Computed values

formula & system & method & remark & F 1s XPS peak position on a binding-energy scale zeroed at the adsorbate-free surface's vacuum level and calibrated with one measured line [eV] \\
\hline
bare α-Al2O3(0001) & F atom (bonded to Al of the surface) of the adsorbed product of the step MoF6 → MoF5* + F*, coverage 0.73 per nm² & HSE06 ΔSCF on r²SCAN+rVV10 geometries & its lab check passed, but had no case like this; the product may have lower forms & 688.93 \\